Calculated properties

compound & symmetry & system & functional & remark & result \\
\hline
rhombohedral IGZO & R3m & Zr_Zn defect, ordered structure, +2 charge state, defect concentration 1×10²⁰ cm⁻³, electron-phonon scattering neglected & r2SCAN + T-matrix and Boltzmann transport & this method missed its lab check on dopants that give free carriers; the real, disordered material conducts heat much less well & average phonon-defect scattering rate at 0.5 THz due to the mass difference only 0.00082 ns⁻¹; average phonon-defect scattering rate at 1 THz due to the mass difference only 0.015 ns⁻¹; average phonon-defect scattering rate at 1.5 THz due to the mass difference only 0.092 ns⁻¹; average phonon-defect scattering rate at 2 THz due to the mass difference only 0.47 ns⁻¹; average phonon-defect scattering rate at 3 THz due to the mass difference only 7.2 ns⁻¹; average phonon-defect scattering rate at 4 THz due to the mass difference only 16 ns⁻¹ \\
4H-carborundum & P6_3mc & vanadium dopant on a Si site, 4H, Si(k) site, charge state -1, 2 unpaired electrons, free-carrier scattering neglected, defect concentration 1 × 10²⁰ cm⁻³ & HSE06 (partly with r2SCAN force constants) + T-matrix and Boltzmann transport & the same calculation in r2SCAN missed its lab check on dopants that give free carriers; leaves out scattering by the defect's spin or reorientation; from a small supercell, whose images affect the defect strongly & average phonon-defect scattering rate at 2 THz due to the mass difference only 0.050 ns⁻¹; average phonon-defect scattering rate at 3 THz due to the mass difference only 0.29 ns⁻¹; average phonon-defect scattering rate at 4 THz due to the mass difference only 1.1 ns⁻¹; average phonon-defect scattering rate at 6 THz due to the mass difference only 11 ns⁻¹; average phonon-defect scattering rate at 8 THz due to the mass difference only 75 ns⁻¹; average phonon-defect scattering rate at 12 THz due to the mass difference only 37 ns⁻¹ \\
α-Ga2O3 & R-3c & P on O's site, charge -1, no free-carrier scattering, 1e20 defects/cm³ & HSE06 (partly with r2SCAN force constants) + T-matrix and Boltzmann transport & the same calculation in r2SCAN missed its lab check on dopants that give free carriers & average phonon-defect scattering rate at 1.5 THz due to the mass difference only 0.010 ns⁻¹; average phonon-defect scattering rate at 2 THz due to the mass difference only 0.032 ns⁻¹; average phonon-defect scattering rate at 3 THz due to the mass difference only 0.16 ns⁻¹; average phonon-defect scattering rate at 4 THz due to the mass difference only 0.34 ns⁻¹; average phonon-defect scattering rate at 6 THz due to the mass difference only 0.40 ns⁻¹; average phonon-defect scattering rate at 8 THz due to the mass difference only 13 ns⁻¹ \\
c-boron nitride & - & Si_N defect, 1E20 defects/cc, defect charge -1, free-carrier scattering off & HSE06 (partly with r2SCAN force constants) + T-matrix and Boltzmann transport & the same calculation in r2SCAN missed its lab check on dopants that give free carriers & average phonon-defect scattering rate at 3 THz due to the mass difference only 0.028 ns⁻¹; average phonon-defect scattering rate at 4 THz due to the mass difference only 0.093 ns⁻¹; average phonon-defect scattering rate at 6 THz due to the mass difference only 0.56 ns⁻¹; average phonon-defect scattering rate at 8 THz due to the mass difference only 2.3 ns⁻¹; average phonon-defect scattering rate at 12 THz due to the mass difference only 26 ns⁻¹; average phonon-defect scattering rate at 16 THz due to the mass difference only 63 ns⁻¹ \\